DFT results

We ran B2GP-PLYP-D3(BJ)//ωB97X-D3(BJ) on the removal of AsH3 from gaseous TaF5(AsH3) to leave TaF5 (remark: not checked against measurements) and found that its bond strength (BDE, 0 K) is 0.58 eV.
We ran scalar-relativistic PBE0 on an isolated Mn⁰–Zn⁰ atom pair (lowest state identified, atoms colliding head-on, vs. initial relative kinetic energy) (remark: not checked against measurements) and found that its classical turning point at 1000 eV is 0.527 angstrom and its classical turning point at 3000 eV is 0.374 angstrom.
When the substitution of H2O in [Co(H2O)6]²⁺ by Cl⁻ to give [CoCl(H2O)5]⁺ in water is calculated with PBE0-D3(BJ)/SMD//B3LYP-D4 with 12 explicit outer waters (remark: the same calculation in ωB97M-V/SMD missed its lab check; the method's mean absolute error on like measurements is 2.2 log units), the log K for binding at 25 °C is 1.4.
When ZrO2 with the monoclinic P21/c structure and 12.5% cationic substitution by Ti (epitaxially strained to the (001) plane of the polar phase at +2% biaxial strain, in its own lowest-energy orientation, single Zr28Ti4O64 SQS) is calculated with r2SCAN+rVV10, the effective coordination number of Ti is 5.7, the average bond length of Ti is 2.002 angstrom, the effective coordination number of Zr is 6.6, the average bond length of Zr is 2.134 angstrom, the effective coordination number of O is 3.3 and the average bond length of O is 2.119 angstrom.
When an O vacancy (charge +1; the missing O was bonded to 1 In, 1 Ga and 2 Zn; nearest metals Zn at 1.8 Å, Zn at 1.9 Å, Ga at 2.3 Å, In at 2.5 Å and Zn at 2.8 Å) in In-Ga-Zn oxide (amorphous, 1:3:6 metal atomic ratio) is calculated with LAK on r2SCAN geometries (remark: not checked against measurements; a learned potential made the glass; this form is never the stable one in HSE06), the square root of the second central moment of the full EPR spectrum due to In, Ga and H hyperfine interactions is 2.7 mT, the second-moment width √M_2 of the full In, Ga and H ESR hyperfine envelope omitting the nucleus with the largest share of M_2 is 2.0 mT and the unpaired-spin participation ratio relative to the cell size (about 150 atoms) is 0.063.
We ran r2SCAN on an O atom (bonded to 1 In, 2 Ga and 1 Zn; 2.75 Å from the defect) at an O vacancy holding one H (charge -1; as H on metal; the missing O was bonded to 1 In, 1 Ga and 1 Zn; nearest metals In at 1.5 Å, Ga at 1.6 Å, Ga at 2.6 Å, Ga at 3.5 Å and Ga at 3.6 Å) in am-InGaZnO4 (remark: such values missed their lab check; a learned potential made the glass; the structure isn't a minimum in HSE06; metals trap two of the electrons, and in HSE06 such forms are almost never as stable as charge +1) and found that its electric quadrupole coupling constant C_Q of the O-17 nucleus is 2.63 MHz and its asymmetry parameter of the nuclear quadrupole interaction is 0.49.
When the gas-phase dissociation ZrMe4⁺ → ZrMe3⁺ + CH3 is calculated with ωB97M-V//ωB97X-D3(BJ) (remark: not checked against measurements), the ΔE of dissociation at 0 K is 0.89 eV.
When the reaction O-H* + Ru(tmm)(CO)3 → O-Ru(CO)3(tmm·H)* (Ru(tmm)(CO)3 = tricarbonyl(trimethylenemethane)ruthenium) at a full inhibitor layer of bis(dimethylamino)dimethylsilane (bound by SiMe2(NMe2)2 + H* → SiC4H12N* + C2H7N; 2.0 per nm²), less one molecule per cell, on β-Si3N4(0001) with 6.0 OH/nm² and 6.0 NH/nm² (A = 1.50 nm² per cell) is calculated with r2SCAN+rVV10 (remark: not checked against measurements; the slab has a lower form), the ΔE_TS (vs. separated reactants) is 0.74 eV, the E_a from the adsorbed state is 1.43 eV, the change in transition-state energy on inhibition, inhibited minus uninhibited, most favourable site on each surface is -0.10 eV and the ΔE, separated reactants → adsorbed products is -0.51 eV.
We ran transition-state theory with Eckart tunneling on r2SCAN-D4//ωB97X-D3(BJ) on the gas-phase reaction MoOF4 + SiCl(OSiH3)3 → Mo(OSi(OSiH3)3)ClF4 (second reactant: a molecular model of a chloride; surface modeled: silica) (remark: not checked against measurements) and found that its common logarithm of the high-pressure limiting rate coefficient in cm³ molecule⁻¹ s⁻¹ at 100 °C is -31.1, its common logarithm of the high-pressure limiting rate coefficient in cm³ molecule⁻¹ s⁻¹ at 200 °C is -28.1, its common logarithm of the high-pressure limiting rate coefficient in cm³ molecule⁻¹ s⁻¹ at 300 °C is -26.0 and its common logarithm of the high-pressure limiting rate coefficient in cm³ molecule⁻¹ s⁻¹ at 400 °C is -24.6.
When the reaction C6H13S* + H2 → HexSH + H* at a full inhibitor layer of hexanethiol (bound by HexSH → C6H13S* + ½ H2; 5.7 per nm²) on pristine Ru(0001) (supercell area 1.57 nm², p_gas = 10 Pa) is calculated with transition-state theory on optB88-vdW//r2SCAN+rVV10 (remark: r2SCAN+rVV10 missed its lab check on layers' densities and losses), the Arrhenius activation energy of the gaseous product's desorption step, 250 °C is 1.35 eV and the lg(k_des/s⁻¹) for gaseous product desorption, T = 250 °C is 6.5.
We ran harmonic transition-state theory on r2SCAN+rVV10//rev-vdW-DF2 on the reaction Ta(CH3)3Cl2* + H* → Ta(CH3)2Cl2* + CH4* on Al-terminated Al3Ta(110) (remark: the same calculation in rev-vdW-DF2 missed its lab check on barriers; an adsorbed state has a lower form, perhaps behind a barrier; a lower minimum lies just before the saddle) and found that its log10 of the forward reaction rate per site in s⁻¹ at unit coverages and 200 °C is 8.2, its log10 of the forward reaction rate per site in s⁻¹ at unit coverages and 300 °C is 8.5 and its log10 of the forward reaction rate per site in s⁻¹ at unit coverages and 400 °C is 8.7.
We ran r2SCAN on N-doped amorphous In-Zn-O (one N_O, In:Zn = 2:1) (at an O site with original bond lengths of 2.11, 2.14 and 2.16 Å (In–O) and 2.39 Å (Zn–O)) (remark: a learned potential made the glass; not checked against measurements, and a related check on crystals missed; a single hole may be bound too weakly; one site in one model; in a larger cell the conduction band may take its electrons) and found that its donor ionization energy (+/0) is 0.08 eV, its (0/−) acceptor level below the conduction band is -0.38 eV, its (+/0) donor level above the valence band is 0.82 eV and its acceptor ionization energy (0/−) is 1.29 eV.
We ran r2SCAN-D4//ωB97X-D3(BJ) on gaseous Ru(CO)3(PH3) (name: tricarbonyl(phosphine)ruthenium) (remark: not checked against measurements) and found that its first vertical ionization energy is 7.90 eV, its adiabatic ionization energy (AIE) is 7.13 eV, its vertical electron affinity EA_v is 0.98 eV, its adiabatic electron affinity E_ea is 1.63 eV and its vertical detachment energy of the anion is 2.50 eV.
When an isolated Sn⁰–Lu⁰ atom pair (lowest state found, referenced to the free atoms) is calculated with scalar-relativistic ωB97M-V (remark: not checked against measurements), the interaction energy at a separation of 1.5 Å is 34.50 eV, the interaction energy at a separation of 1.6 Å is 23.01 eV, the interaction energy at a separation of 1.8 Å is 10.00 eV, the interaction energy at a separation of 2 Å is 3.951 eV, the interaction energy at a separation of 2.2 Å is 0.695 eV and the interaction energy at a separation of 2.4 Å is -0.861 eV.
When the reaction MoCp(CO)2(NO)(g) → Mo(s) + 1/2 C2H4(g) + C2H2(g) + HCN(g) + 3 CO(g) is calculated with ωB97M-V with measured sublimation enthalpies (remark: this method missed its lab check), the reaction enthalpy ΔH at T = 298 K is 2.21 eV.
We ran rev-vdW-DF2 on O2 at the Se site of a free-standing CdI2-type (1T) HfSe2 monolayer (remark: depends on the cell's size; the same atoms are lower as another defect; not checked against measurements) and found that its formation energy of the neutral defect relative to gas-phase O2 and solid Se is -4.86 eV.
When the surface step with line direction [1-11] on the (110) plane of Si2 W1 (C11b structure, unreconstructed, one layer high, from the vicinal (3 2 -1) surface with terraces 9.8 Å wide, second lowest-energy edge termination in PBEsol at midway chemical potentials, whose least coordinated atom is Si with 5 neighbours, with 1 more Si atom per period than the crystal and its terraces would have) is calculated with r2SCAN+rVV10 on rescaled PBEsol geometries (remark: such dipoles came out smaller than the few measured ones), the step dipole per period along the edge (positive values lower the work function) is -0.623 D.
When an O atom (bonded to 1 In and 4 Zn at 2.04 to 2.45 Å) in amorphous In-Ga-Zn oxide (In:Ga:Zn = 3:1:2) (defect-free, quenched sample 4) is calculated with HSE06 on r2SCAN geometries (remark: such values missed their lab check; a learned potential made the glass), the electric quadrupole coupling constant C_Q of the O-17 nucleus is -1.87 MHz.
We ran binary-encounter-Bethe (BEB) theory on Hartree-Fock orbitals with an ωB97M-V threshold on gaseous nPrSH (name: 1-propanethiol) (remark: not checked against measurements) and found that its total ionisation cross section σ_ion for 10 eV electrons is 0.168 Å², its total ionisation cross section σ_ion for 12 eV electrons is 0.591 Å², its total ionisation cross section σ_ion for 15 eV electrons is 1.75 Å², its total ionisation cross section σ_ion for 20 eV electrons is 4.44 Å², its total ionisation cross section σ_ion for 30 eV electrons is 8.34 Å² and its total ionisation cross section σ_ion for 50 eV electrons is 11.5 Å².
When a Zn atom (bonded to 5 O at 1.99 to 2.18 Å) in In-Ga-Zn oxide (amorphous, 1:1:2 metal atomic ratio) (quenched structure 3, no defects) is calculated with r2SCAN with semicore states (remark: such values missed their lab check; a learned potential made the glass), the ⁶⁷Zn NQCC (C_Q) is 24.1 MHz.
We ran r2SCAN on r2SCAN+rVV10 geometries on reacted BCl3 (split into BCl2 (on O) and Cl (on Al)) on amorphous Al2O3 with 7.2 F per nm² (coverage 0.90 per nm²) (remark: one small patch, and a learned potential made the glass; the surface is metastable, as it has a lower form; other products may be lower) and found that its change in the vacuum energy level from the adsorbate-free to the adsorbate-covered surface is 0.00 eV.
We ran HSE06 on wurtzite-structure AlN containing 4.17 at.% zinc and 4.17 at.% germanium relative to total cations (fully relaxed, single Al44Zn2Ge2N48 SQS, single domain) (remark: not checked against measurements) and found that its elastic stiffness constant C11 is 398 GPa, its elastic stiffness constant C12 is 139 GPa, its elastic stiffness constant C13 is 108 GPa, its elastic stiffness constant C33 is 381 GPa and its elastic stiffness constant C44 is 119 GPa.
When a surface F atom (bonded to Si; level with the surface's top heavy atom; one of 4 alike) of SiO2(101) (α-cristobalite, 4.9 F nm⁻²) is calculated with PBEsol ΔSCF on r2SCAN+rVV10 geometries (remark: its lab check passed, but had no case like this), the F 1s ionization potential (IP, relative to vacuum, aligned to one experimental line) is 693.26 eV.
When a surface N atom (bonded to 5 Ti, and to Mo of the adsorbate; level with the adsorbate-free surface's top heavy atom) beside the adsorbed product of the step MoF6 → MoF5* + F* on bare TiN(100) (coverage 0.86 per nm²) is calculated with r2SCAN on r2SCAN+rVV10 geometries (remark: the program warned about the relaxation's electronic state; may be in another magnetic state; the product may have lower forms), the ground-state Bader charge of N is -1.79 e.